When SiH2Br2 adsorbed on Mo(111) is calculated with detailed balance with unit sticking on optB88-vdW//rev-vdW-DF2 (remark: the same calculation in rev-vdW-DF2 missed its lab check on binding energies; some starts fell apart, so it may be short-lived), the log10 of the desorption rate constant in s⁻¹ (200 °C) is 6.6, the log10 of the desorption rate constant in s⁻¹ (300 °C) is 8.2 and the log10 of the desorption rate constant in s⁻¹ (400 °C) is 9.3. When SiF2 adsorbed on Co/Si-terminated CoSi2(110) is calculated with detailed balance with unit sticking on r²SCAN+rVV10//rev-vdW-DF2 (remark: the same calculation in rev-vdW-DF2 missed its lab check on binding energies), the log10 of the desorption rate constant in s⁻¹ (200 °C) is -8.4, the log10 of the desorption rate constant in s⁻¹ (300 °C) is -4.1 and the log10 of the desorption rate constant in s⁻¹ (400 °C) is -1.1.